Simulation summary

DFT-PBEsol gives Pca2₁ ZrO<sub>2</sub> with 9.38% Ce on the cation sites (stress-free, one quasi-random Zr29Ce3O64 cell, single domain, axis 1 the long one and 3 along the polarization as counted from fluorite) (remark: not checked against measurements) a second-order elastic constant C44 of 77 GPa, a second-order elastic constant C55 of 76 GPa and a second-order elastic constant C66 of 109 GPa. r2SCAN+rVV10 predicts that Pca2₁ HfO<sub>2</sub> with 18.8% Nd on cation sites, compensated by vacancies on 4.69% of O sites (stress-free, one quasi-random Hf26Nd6O61 cell, single domain, axis 1 the long one and 3 along the polarization as counted from fluorite) (remark: not checked against measurements; the polar phase is strongly distorted) has a second-order elastic constant C44 of 78 GPa, a second-order elastic constant C55 of 71 GPa and a second-order elastic constant C66 of 91 GPa. r2SCAN+rVV10 predicts that Pca2₁ Hf<sub>0.5</sub>Zr<sub>0.5</sub>O<sub>2</sub> with 12.5% Gd on cation sites, compensated by vacancies on 3.12% of O sites ((001) film at +2% biaxial strain, one quasi-random Hf14Zr14Gd4O62 cell, single domain, axis 1 the long one and 3 along the polarization as counted from fluorite) (remark: not checked against measurements) has a second-order elastic constant C44 of 73 GPa, a second-order elastic constant C55 of 53 GPa and a second-order elastic constant C66 of 86 GPa. DFT (LDA) gives Pca2₁ ZrO<sub>2</sub> with 3.12% Zn on cation sites, compensated by vacancies on 1.56% of O sites (stress-free, one quasi-random Zr31ZnO63 cell, single domain, axis 1 the long one and 3 along the polarization as counted from fluorite) (remark: not checked against measurements) a second-order elastic constant C44 of 79 GPa, a second-order elastic constant C55 of 82 GPa and a second-order elastic constant C66 of 117 GPa. r2SCAN+rVV10 predicts that Pca2₁ ZrO<sub>2</sub> with 6.25% Sc on cation sites, compensated by vacancies on 1.56% of O sites ((001) film at +2% biaxial strain, one quasi-random Zr30Sc2O63 cell, single domain, axis 1 the long one and 3 along the polarization as counted from fluorite) (remark: not checked against measurements) has a second-order elastic constant C44 of 76 GPa, a second-order elastic constant C55 of 64 GPa and a second-order elastic constant C66 of 93 GPa. DFT (LDA) predicts that Pca2₁ ZrO<sub>2</sub> with 12.5% Ti on the cation sites ((111) film at +2% biaxial strain, one quasi-random Zr28Ti4O64 cell, single domain, axis 1 the long one and 3 along the polarization as counted from fluorite) (remark: not checked against measurements) has a second-order elastic constant C44 of 72 GPa, a second-order elastic constant C55 of 46 GPa and a second-order elastic constant C66 of 98 GPa. DFT (LDA) gives Pca2₁ Hf<sub>0.5</sub>Zr<sub>0.5</sub>O<sub>2</sub> with 6.25% La on cation sites, compensated by vacancies on 1.56% of O sites ((111) film at +1% biaxial strain, one quasi-random Hf15Zr15La2O63 cell, single domain, axis 1 the long one and 3 along the polarization as counted from fluorite) (remark: not checked against measurements) a second-order elastic constant C44 of 82 GPa, a second-order elastic constant C55 of 78 GPa and a second-order elastic constant C66 of 110 GPa. hybrid DFT (HSE06) gives Pca2₁ Hf<sub>0.5</sub>Zr<sub>0.5</sub>O<sub>2</sub> with 3.12% Ge on the cation sites (stress-free, one quasi-random Zr16Hf15GeO64 cell, single domain, axis 1 the long one and 3 along the polarization as counted from fluorite) (remark: not checked against measurements) a second-order elastic constant C44 of 89 GPa, a second-order elastic constant C55 of 75 GPa and a second-order elastic constant C66 of 117 GPa. DFT (LDA) gives polar orthorhombic ZrO<sub>2</sub> (space group Pca2₁) ((111) film at +1% biaxial strain, single domain, axis 1 the long one and 3 along the polarization as counted from fluorite) (remark: not checked against measurements) a second-order elastic constant C44 of 85 GPa, a second-order elastic constant C55 of 87 GPa and a second-order elastic constant C66 of 124 GPa. DFT-PBEsol gives Pca2₁ HfO<sub>2</sub> with 6.25% Al on cation sites, compensated by vacancies on 1.56% of O sites ((001) film at +2% biaxial strain, one quasi-random Hf30Al2O63 cell, single domain, axis 1 the long one and 3 along the polarization as counted from fluorite) (remark: not checked against measurements) a second-order elastic constant C44 of 73 GPa, a second-order elastic constant C55 of 38 GPa and a second-order elastic constant C66 of 81 GPa. DFT (LDA) predicts that Pca2₁ Hf<sub>0.5</sub>Zr<sub>0.5</sub>O<sub>2</sub> with 12.5% Lu on cation sites, compensated by vacancies on 3.12% of O sites (stress-free, one quasi-random Hf14Zr14Lu4O62 cell, single domain, axis 1 the long one and 3 along the polarization as counted from fluorite) (remark: not checked against measurements) has a second-order elastic constant C44 of 68 GPa, a second-order elastic constant C55 of 68 GPa and a second-order elastic constant C66 of 97 GPa. DFT-PBEsol predicts that Pca2₁ ZrO<sub>2</sub> with 3.12% Ba on cation sites, compensated by vacancies on 1.56% of O sites ((111) film at +3% biaxial strain, one quasi-random Zr31BaO63 cell, single domain, axis 1 the long one and 3 along the polarization as counted from fluorite) (remark: not checked against measurements) has a second-order elastic constant C44 of 64 GPa, a second-order elastic constant C55 of 35 GPa and a second-order elastic constant C66 of 71 GPa. hybrid DFT (HSE06) predicts that polar orthorhombic (Pca21) HfO2 with Al on 12.5% of the cation sites, Ce on 6.25% of the cation sites and compensating vacancies on 3.12% of the O sites (stress-free, one quasi-random Hf26Al4Ce2O62 cell, single domain, axis 1 the long one and 3 along the polarization as counted from fluorite) (remark: not checked against measurements; the polar phase is strongly distorted) has a second-order elastic constant C44 of 66 GPa, a second-order elastic constant C55 of 39 GPa and a second-order elastic constant C66 of 79 GPa. DFT (LDA) gives polar orthorhombic (Pca21) Hf0.5Zr0.5O2 with Sr on 6.25% of the cation sites and compensating vacancies on 3.12% of the O sites ((111) film at 0% biaxial strain, one quasi-random Hf15Zr15Sr2O62 cell, single domain, axis 1 the long one and 3 along the polarization as counted from fluorite) (remark: not checked against measurements) a second-order elastic constant C44 of 85 GPa, a second-order elastic constant C55 of 80 GPa and a second-order elastic constant C66 of 108 GPa. hybrid DFT (HSE06) predicts that polar orthorhombic (Pca21) Hf0.5Zr0.5O2 with Al on 6.25% of the cation sites, Si on 3.12% of the cation sites and compensating vacancies on 1.56% of the O sites (stress-free, one quasi-random Zr15Hf14Al2SiO63 cell, single domain, axis 1 the long one and 3 along the polarization as counted from fluorite) (remark: not checked against measurements; the polar phase is strongly distorted) has a second-order elastic constant C44 of 77 GPa, a second-order elastic constant C55 of 25 GPa and a second-order elastic constant C66 of 80 GPa. DFT-PBEsol gives Pca2₁ Hf<sub>0.5</sub>Zr<sub>0.5</sub>O<sub>2</sub> with 6.25% Gd on cation sites, compensated by vacancies on 1.56% of O sites ((111) film at +3% biaxial strain, one quasi-random Hf15Zr15Gd2O63 cell, single domain, axis 1 the long one and 3 along the polarization as counted from fluorite) (remark: not checked against measurements) a second-order elastic constant C44 of 67 GPa, a second-order elastic constant C55 of 20 GPa and a second-order elastic constant C66 of 65 GPa. hybrid DFT (HSE06) gives Ga,Sc-codoped polar orthorhombic (Pca2_1) ZrO<sub>2</sub> with Ga on 3.12% and Sc on 3.12% of the cation sites and compensating vacancies on 1.56% of the O sites (stress-free, one quasi-random Zr30GaScO63 cell, single domain, axis 1 the long one and 3 along the polarization as counted from fluorite) (remark: not checked against measurements) a second-order elastic constant C44 of 78 GPa, a second-order elastic constant C55 of 67 GPa and a second-order elastic constant C66 of 106 GPa. DFT (LDA) predicts that polar orthorhombic Hf<sub>0.5</sub>Zr<sub>0.5</sub>O<sub>2</sub> doped with 6.25% Sc (cation-site basis) with both compensating (1.56%) and uncompensated (3.12%) vacancies on the O sites (stress-free, one quasi-random Hf15Zr15Sc2O61 cell, single domain, axis 1 the long one and 3 along the polarization as counted from fluorite) (remark: not checked against measurements) has a second-order elastic constant C44 of 82 GPa, a second-order elastic constant C55 of 88 GPa and a second-order elastic constant C66 of 120 GPa. r2SCAN+rVV10 predicts that Pca2₁ ZrO<sub>2</sub> with 6.25% Gd on cation sites, compensated by vacancies on 1.56% of O sites ((001) film at -3% biaxial strain, one quasi-random Zr30Gd2O63 cell, single domain, axis 1 the long one and 3 along the polarization as counted from fluorite) (remark: not checked against measurements) has a second-order elastic constant C44 of 72 GPa, a second-order elastic constant C55 of 85 GPa and a second-order elastic constant C66 of 129 GPa. r2SCAN+rVV10 predicts that polar orthorhombic ZrO<sub>2</sub> (No. 29) with 6.25% of the anions replaced by N and 3.12% of the O sites vacant to balance charge (stress-free, Zr32O58N4 cell, single domain, axis 1 the long one and 3 along the polarization as counted from fluorite) (remark: not checked against measurements; the polar phase is strongly distorted; a more distorted form of the stress-free polar phase is lower) has a second-order elastic constant C44 of 74 GPa, a second-order elastic constant C55 of 70 GPa and a second-order elastic constant C66 of 96 GPa. DFT-PBEsol predicts that Pca2₁ Hf<sub>0.5</sub>Zr<sub>0.5</sub>O<sub>2</sub> with 6.25% Sc on cation sites, compensated by vacancies on 1.56% of O sites ((111) film at -2% biaxial strain, one quasi-random Hf15Zr15Sc2O63 cell, single domain, axis 1 the long one and 3 along the polarization as counted from fluorite) (remark: not checked against measurements) has a second-order elastic constant C44 of 82 GPa, a second-order elastic constant C55 of 88 GPa and a second-order elastic constant C66 of 123 GPa. DFT (r2SCAN) gives Pca2₁ HfO<sub>2</sub> with 3.12% Sr on cation sites, compensated by vacancies on 1.56% of O sites ((111) film at -3% biaxial strain, one quasi-random Hf31SrO63 cell, single domain, axis 1 the long one and 3 along the polarization as counted from fluorite) (remark: not checked against measurements) a second-order elastic constant C44 of 96 GPa, a second-order elastic constant C55 of 95 GPa and a second-order elastic constant C66 of 133 GPa. DFT (r2SCAN) gives polar orthorhombic (Pca21) Hf0.5Zr0.5O2 with Sr on 3.12% of the cation sites and compensating vacancies on 1.56% of the O sites ((001) film at +2% biaxial strain, one quasi-random Zr16Hf15SrO63 cell, single domain, axis 1 the long one and 3 along the polarization as counted from fluorite) (remark: not checked against measurements) a second-order elastic constant C44 of 80 GPa, a second-order elastic constant C55 of 54 GPa and a second-order elastic constant C66 of 90 GPa. r2SCAN+rVV10 predicts that polar orthorhombic (Pca21) ZrO2 with Be on 3.12% of the cation sites and compensating vacancies on 1.56% of the O sites ((001) film at 0% biaxial strain, one quasi-random Zr31BeO63 cell, single domain, axis 1 the long one and 3 along the polarization as counted from fluorite) (remark: not checked against measurements) has a second-order elastic constant C44 of 80 GPa, a second-order elastic constant C55 of 72 GPa and a second-order elastic constant C66 of 113 GPa. DFT (r2SCAN) predicts that Pca2₁ ZrO<sub>2</sub> with 6.25% Cd on cation sites, compensated by vacancies on 3.12% of O sites (stress-free, one quasi-random Zr30Cd2O62 cell, single domain, axis 1 the long one and 3 along the polarization as counted from fluorite) (remark: not checked against measurements) has a second-order elastic constant C44 of 75 GPa, a second-order elastic constant C55 of 70 GPa and a second-order elastic constant C66 of 100 GPa. DFT-PBEsol predicts that Al,Ce-codoped polar orthorhombic (Pca2_1) Hf<sub>0.5</sub>Zr<sub>0.5</sub>O<sub>2</sub> with Al on 6.25% and Ce on 3.12% of the cation sites and compensating vacancies on 1.56% of the O sites (stress-free, one quasi-random Zr15Hf14Al2CeO63 cell, single domain, axis 1 the long one and 3 along the polarization as counted from fluorite) (remark: not checked against measurements) has a second-order elastic constant C44 of 76 GPa, a second-order elastic constant C55 of 63 GPa and a second-order elastic constant C66 of 106 GPa. DFT-PBEsol predicts that HfO<sub>2</sub>:(Ga,Nb) in the polar Pca2₁ phase, on 12.5% and 12.5% of cation sites respectively (stress-free, one quasi-random Hf24Ga4Nb4O64 cell, single domain, axis 1 the long one and 3 along the polarization as counted from fluorite) (remark: not checked against measurements) has a second-order elastic constant C44 of 73 GPa, a second-order elastic constant C55 of 62 GPa and a second-order elastic constant C66 of 99 GPa. DFT-PBEsol predicts that Pca2₁ HfO<sub>2</sub> with 6.25% Y on cation sites, compensated by vacancies on 1.56% of O sites (stress-free, one quasi-random Hf30Y2O63 cell, single domain, axis 1 the long one and 3 along the polarization as counted from fluorite) (remark: not checked against measurements) has a second-order elastic constant C44 of 85 GPa, a second-order elastic constant C55 of 81 GPa and a second-order elastic constant C66 of 118 GPa. r2SCAN+rVV10 predicts that Pca2₁ HfO<sub>2</sub> with 3.12% Ba on cation sites, compensated by vacancies on 1.56% of O sites ((001) film at +1% biaxial strain, one quasi-random Hf31BaO63 cell, single domain, axis 1 the long one and 3 along the polarization as counted from fluorite) (remark: not checked against measurements) has a second-order elastic constant C44 of 92 GPa, a second-order elastic constant C55 of 83 GPa and a second-order elastic constant C66 of 117 GPa. hybrid DFT (HSE06) gives polar orthorhombic (Pca21) ZrO2 with Sc on 12.5% of the cation sites and Nb on 12.5% of the cation sites (stress-free, one quasi-random Zr24Sc4Nb4O64 cell, single domain, axis 1 the long one and 3 along the polarization as counted from fluorite) (remark: not checked against measurements) a second-order elastic constant C44 of 85 GPa, a second-order elastic constant C55 of 72 GPa and a second-order elastic constant C66 of 113 GPa. DFT-PBEsol predicts that polar orthorhombic HfO<sub>2</sub> (space group Pca2₁) ((011) film at +2% biaxial strain, single domain, axis 1 the long one and 3 along the polarization as counted from fluorite) (remark: not checked against measurements) has a second-order elastic constant C44 of 88 GPa, a second-order elastic constant C55 of 73 GPa and a second-order elastic constant C66 of 119 GPa. DFT (r2SCAN) predicts that Pca2₁ Hf<sub>0.5</sub>Zr<sub>0.5</sub>O<sub>2</sub> with 12.5% Y on cation sites, compensated by vacancies on 3.12% of O sites ((111) film at -2% biaxial strain, one quasi-random Hf14Zr14Y4O62 cell, single domain, axis 1 the long one and 3 along the polarization as counted from fluorite) (remark: not checked against measurements) has a second-order elastic constant C44 of 76 GPa, a second-order elastic constant C55 of 70 GPa and a second-order elastic constant C66 of 101 GPa.